HfCl4 (P2/c): theory against experiment

Cohesive energy. Calculations give 4.42 eV/atom with r2SCAN and 4.56 eV/atom with r²SCAN+rVV10. In the lab it is 4.33 eV per atom (heats of formation).